α-cristobalite SiO2(101) with 4.9 single Si-OH groups per nm², reaction O-HfCl3* + HCOOH → O-HfCl2(O2CH)* + HCl (co-reactant's ligand exchange; following O-H* + HfCl4 → O-HfCl3* + HCl; the grafted Hf is bonded to one O and one OH of the surface), cell cross-section 1.63 nm² parallel to the surface; HSE06-D3(BJ)//r²SCAN+rVV10 (remark: r2SCAN+rVV10 missed its lab check on barriers; the saddle may be that of another motion); activation barrier (from the adsorbed state) 0.94 eV; transition-state energy (relative to the separated reactants) -0.07 eV; reverse barrier (from the adsorbed products) 0.06 eV; overall barrier (largest rise from any state to a later one, desorption included) 1.10 eV
H-covered Si(110) surface, apart from the reacting sites, reaction H2O(g) → OH* + H* (dissociative adsorption) at two top atoms that surface each other across a trough (bare Si and bare Si), cell cross-section 1.25 nm² parallel to the surface; r²SCAN+rVV10 (remark: this method missed its lab check on barriers; no saddle was found); activation barrier (from the start of the path) 0.00 eV